According to r2SCAN, Ba3MgO in Pm-3m (-1% biaxial strain in the (001) plane) has a N(E) within ~0.2 eV of EF of 0.887 states/eV per atom, a strain energy of 0.477 meV atom⁻¹ and a mean in-plane stress (negative in compression) of -0.250 GPa.